Calculations on MoO(C₆H₆)(a) → MoO(a) + C₆H₆(a) on the molybdenum (111) surface with r2SCAN+rVV10//rev-vdW-DF2 (remark: the same calculation in rev-vdW-DF2 missed its lab check; no saddle, as the path falls straight to the products) yield a barrier along the proposed path, relative to the adsorbed reactant of 0.67 eV.
With PBE0-D3(BJ), we obtain for gaseous ScCp2(SH) a shortest Sc–C bond distance between the central atom and a ligand of 2.443 Å, a maximum centre–ligand Sc–C bond distance of 2.462 Å, a central-atom-to-ligand Sc-S distance of 2.441 Å, an IAO partial charge of the central Sc atom of 1.23 e and an atoms-in-molecules (AIM) charge of the central Sc atom of 1.81 e.
Calculations on the reaction N-H* + Ta(NMe2)5 → N-Ta(NMe2)4* + HNMe2 (Ta(NMe2)5 = pentakis(dimethylamido)tantalum) on amorphous Si₃N₄ film surface with NH₂ and NH site densities of 4.3 and 4.3 nm⁻², respectively (at a gas pressure of 10 Pa, in a 1.16 nm² simulation cell) with transition-state theory on rev-vdW-DF2//r2SCAN+rVV10 (remark: this method missed its lab check on sticking probabilities; its edge-sharing tetrahedra may be unusually reactive; one patch of a glass that a learned potential made; the slab has a lower form) yield a k_B T² d ln k/dT for the reaction from the adsorbed state at 250 °C of 0.57 eV, a log10 of the forward rate constant from the adsorbed state (s⁻¹) at 250 °C of 6.2, a lg(k_rev/s⁻¹), T = 250 °C of 8.2 and a log10 of the reactive sticking coefficient at 250 °C of -5.4.
With ωB97M-V//ωB97X-D3(BJ), we obtain for the fragmentation pathway [ReOF₂]⁺ → ReF₂ + [O]⁺ (gas phase) (remark: not checked against measurements; unsure, as CCSD(T) disagrees; a ground state's spin is unsure) an energy of dissociation at 0 K of 10.86 eV.
Calculations on heavily aluminum-doped 4H-SiC (P6_3mc) with 0.781% silicon-site substitution (3.8×10²⁰ cm⁻³) (ordered array of neutral impurities on hexagonal (h) sites, 4 nearest-neighbor C, pure host's r2SCAN lattice, local symmetry 3m, spin-orbit coupling neglected) with LAK on r2SCAN geometries (remark: the same calculation in HSE06 missed its lab check; another form is close in energy, and other methods may prefer it) yield a m_opt (pristine host, rigid-band model, equal hole density) of 1.17 m0 and an unscreened plasma energy of the undoped host in the rigid-band approximation at the same hole concentration of 0.666 eV.
Calculations on the decomposition of adsorbed cyclo[CH₂CH₂CHCHCH] to adsorbed cyclopentadiene and an adsorbed hydrogen atom on the Al/Ni-terminated (110) face of NiAl with harmonic transition-state theory on r2SCAN+rVV10//rev-vdW-DF2 (remark: the same calculation in rev-vdW-DF2 missed its lab check on barriers) yield a lg(k_fwd/s⁻¹) at 200 °C of 7.7, a lg(k_fwd/s⁻¹) at 300 °C of 8.7, a lg(k_fwd/s⁻¹) at 400 °C of 9.5 and a log10(k_rev/s⁻¹) at 300 °C, per site at unit coverages of 6.2.
With ωB97X-D3(BJ), we obtain for the gas-phase protolysis Mo(CH2CHCH2)Cp(CO)2 + N2H4 → Mo(NH2NH)Cp(CO)2 + CH3CHCH2 an entropy of the singlet transition state relative to the separated reactants at 298 K and 1 bar of -163.5 J/(mol K) and a ΔE_ZPE (singlet TS minus separated reactants) of -9.9 kJ mol⁻¹.
With LC-ωPBE-D3(BJ)/SMD//B3LYP-D4, we obtain for the aqueous cleavage of the Si-C bond of Si(OH)3-CH=CH2 (a cluster model of a low-k film, as made or after a plasma) by acid hydrolysis with H3O⁺ (with 3 extra water molecules treated explicitly, 1 mol L⁻¹ etchant, direct pathway involving no adduct) (remark: this method missed its lab check; the change with temperature is unreliable; probably too high, as the hydronium must stay beside the bond) a log10 of the pseudo-first-order Eyring rate constant per bond in s⁻¹ at 80 °C and 1 mol/L etchant of -9.9 and a log10 of the pseudo-first-order Eyring rate constant per bond in s⁻¹ at 160 °C and 1 mol/L etchant of -7.6.
Calculations on a neutral Sn atom on Ga's site in clean GaAs(001)-c(4×4)β (1.28 nm² cell) with RPBE//r2SCAN+rVV10 (remark: r2SCAN+rVV10 missed its lab check) yield a segregation energy from the ninth atomic layer to the third atomic layer (negative if favourable) of -0.57 eV, a segregation energy from the ninth atomic layer to the fifth atomic layer (negative if favourable) of -0.25 eV and a segregation energy from the ninth atomic layer to the seventh atomic layer (negative if favourable) of -0.08 eV.
With G0W0@r2SCAN + r2SCAN relaxation energies, we obtain for Re on Zr's site in ZrO2 (space group Pca21) (remark: spin-orbit coupling matters here, and is left out; less sure for a partly filled d or f shell; a charge may not be stable; the host's gap may be too narrow; not converged with the cell's size; not checked against measurements) a trap level E_t − E_v (2-/3-) of 4.63 eV.
With detailed balance with unit sticking on rev-vdW-DF2, we obtain for C₂H₆ adsorbed on the Si-terminated HfSi(210) surface (b < c < a) (remark: this method missed its lab check on binding energies) a log10 of the thermal desorption rate constant k_des in s⁻¹ at 200 °C of 10.9, a log10 of the thermal desorption rate constant k_des in s⁻¹ at 300 °C of 11.5 and a log10 of the thermal desorption rate constant k_des in s⁻¹ at 400 °C of 11.9.
Calculations on Sc on Mg's site in rutile MgF2 (space group P42/mnm) with r2SCAN with HSE06 band edges (remark: this method missed its lab check on levels) yield a zero-phonon energy for hole capture at a centre of charge 0 of 7.69 eV, a reorganisation energy λ for hole capture by a centre of charge 0 of 1.84 eV, an average phonon energy ⟨ħω⟩ for hole trapping at a defect of charge 0 of 59 meV, a HR factor S, lower limit (h⁺ capture, charge state 0) of 31.1, a classical barrier ΔE_b for non-radiative hole capture in the 0 charge state of 4.66 eV and a PL FWHM (300 K, hole capture, initial charge 0) of 0.86 eV.
With r2SCAN ΔSCF, we obtain for an O atom (of a hydroxyl; neighbours Ga at 1.94 Å (which has 4 O), Zn at 2.08 Å (4 O), Zn at 2.11 Å (4 O); H at 0.986 Å; 0.99 Å from the defect) at interstitial H (charge +1; as a hydroxyl; nearest metals Zn at 2.5 Å, Ga at 2.5 Å, Zn at 2.5 Å, Ga at 2.7 Å and Zn at 3.0 Å) in a-InGaZnO₄ at a low density of 5.53 g/cm³ (remark: a learned potential made the glass; without the cell's charged background, about 0.2 eV higher per unit of positive charge) an E_B(O 1s) − ⟨E_B(O 1s, defect-free film)⟩ of 2.53 eV.
Calculations on tetragonal intermetallic Y₂Au₂Sn (space group P4₂/mnm, No. 136) (geometry optimized at the r²SCAN level) with DFT (PBEsol) yield a product of bulk resistivity and electron mean free path for current along a, with constant mean free path of 39.4 ×10⁻¹⁶ Ω m², a ρλ along the c axis at constant λ of 15.2 ×10⁻¹⁶ Ω m² and a ρλ product (constant mean free path, from the direction-averaged conductivity) of 25.8 ×10⁻¹⁶ Ω m².
Calculations on a surface Ti atom (bonded to 6 Si, and to O of the adsorbate; 0.2 Å below the adsorbate-free surface's top heavy atom) beside reacted O2 (split into 2 × O (on Si and Ti)) on TiSi₂(001) (Strukturbericht C54, clean surface) (θ = 0.64 nm⁻²) with PBEsol ΔSCF on r2SCAN+rVV10 geometries (remark: its lab check passed, but had no case like this; the thin slab distorts; the surface is metastable, as it has a lower form; its calibration, in a metal, may not carry over; other products may be lower) yield a Ti 2p3/2 BE (vs. E_F, one-point calibration to experiment) of 453.57 eV.
With ωB97M-V//ωB97X-D3(BJ), we obtain for the electron-attachment-induced cleavage of vapor-phase TaH₂F₂ into neutral TaH₂F and the atomic fluorine anion (remark: not checked against measurements) a thermochemical threshold at 0 K of 3.34 eV.
Calculations on the dissociation of adsorbed CH₃CCH into adsorbed CH₃C and CH on the Si-terminated Mo₃Si(110) surface with harmonic transition-state theory on rev-vdW-DF2 (remark: this method missed its lab check on barriers) yield a lg(k_fwd/s⁻¹) at 200 °C of 2.8, a lg(k_fwd/s⁻¹) at 300 °C of 4.6, a lg(k_fwd/s⁻¹) at 400 °C of 6.0, a log10(k_rev/s⁻¹) at 300 °C, per site at unit coverages of 7.7 and a log10 of the reaction probability per gas-surface collision at 300 °C of 0.0.
With ωB97M-V/SMD//B3LYP-D4, we obtain for the aqueous cleavage of the Si-O bond of Si(OH)2-O in the ring Si(OH)2O(SiH2O)3 (a cluster model of SiO2) by HF (associative attack at 1 molar etchant, with 3 more water molecules included explicitly) (remark: this method missed its lab check) a gas-phase electronic energy component of the Gibbs free energy of activation at 25 °C of 4.4 kJ mol⁻¹, a continuum solvation contribution to the Gibbs energy of activation at 25 °C of -16.4 kJ mol⁻¹, a zero-point vibrational energy (ZPVE) contribution to the Gibbs energy of activation at 25 °C of 9.2 kJ mol⁻¹, a ΔH_therm contribution to ΔG‡(25 °C) of -2.9 kJ mol⁻¹ and an entropic contribution (−TΔS‡) to the Gibbs free energy of activation at 25 °C of 61.2 kJ mol⁻¹.
Calculations on an O atom (bonded to 2 In, 1 Ga and 1 Zn; 3.31 Å from the defect) at interstitial H (charge -1; as a hydroxyl; nearest metals Zn at 2.2 Å, Ga at 2.5 Å, Ga at 2.7 Å, In at 2.8 Å and Ga at 3.0 Å) in amorphous 1:3:2 indium-gallium-zinc oxide with r2SCAN meta-GGA (remark: such values missed their lab check; a learned potential made the glass; it may ionize in a larger cell; metals trap two of the electrons, and in HSE06 such forms are almost never as stable as charge +1; includes a lasting rearrangement of the glass) yield a ¹⁷O C_Q of -3.33 MHz and an asymmetry parameter η of the electric field gradient tensor of 0.70.
With rev-vdW-DF2, we obtain for HF adsorbed on the bare (111) facet of Ag (coverage 0.87 × 10¹⁴ cm⁻², molecular state) (remark: the same calculation in r2SCAN+rVV10 missed its lab check) a binding energy to the surface (negative if bound) of -0.15 eV.
With HSE06-D3(BJ)//r2SCAN+rVV10, we obtain for the reaction Cl* + H* → HCl(g) (recombinative desorption) with one atom from each of two neighbouring top atoms that aren't dimerised (GeH-Cl and GeH-H) on Ge(001)-2×1, otherwise covered with H, at −3.0% in-plane strain (lateral cell area of 2.41 nm²) (remark: r2SCAN+rVV10 missed its lab check on barriers; a lower path may exist) an activation energy E_a of 1.99 eV and a backward barrier from the adsorbed products of 1.65 eV.
With r2SCAN-D4//ωB97X-D3(BJ), we obtain for the gas-phase dissociative electron attachment e⁻ + Nb(NtBu)Cl3 → NbCl3⁻ + NtBu (remark: not checked against measurements) a thermochemical threshold at 0 K of 3.56 eV.
Calculations on the O interstitial at the asymmetric Σ75 (3 4̄ 0)/(2 1̄1 10) GB (θ = 52.2°) in CsCl-structured RuAl (site ranked 115 of 127 by stability with a machine-learned interatomic potential (1 = most stable), 0.75 solute atoms/nm²) with r2SCAN + Landauer transport (remark: this method missed its lab check on pure metals' clean boundaries) yield a segregation-induced change in GB specific resistance of 0.171 fΩ m², an areal resistance of 1.51 fΩ m², a R̄ (incident from (3 4̄ 0) grain) of 67.2 %, a R̄ (incident from (2 1̄1 10) grain) of 67.3 % and a Landauer conductance per unit cross-sectional area of 0.4450 ×10¹⁵ S/m².
Calculations on the C–C complex (C_O–C_O) in monoclinic HfO₂ (space group P2₁/c, No. 14) (charge -1, spin 1/2, on the O site with 4 Hf at a mean 2.20 Å and the O site with 3 Hf at a mean 2.08 Å, about C1 symmetry, nucleus: O with 3 Hf at 2.02 to 2.14 Å, 2.97 Å from the atom with the most spin) with HSE06 hybrid DFT yield a ¹⁷O hyperfine coupling (A_xx + A_yy + A_zz)/3 of -5.09 MHz, an electron–nuclear dipolar coupling constant T for ¹⁷O (A∥ = A_iso + 2T) of -3.31 MHz, a nuclear quadrupole coupling constant of ¹⁷O of 0.68 MHz, a η_Q of 0.80, a net unpaired spin inside the atomic Voronoi polyhedron of 0.027 electrons and a N_s↑ − N_s↓ in the atom's PAW sphere of 0.001 electrons.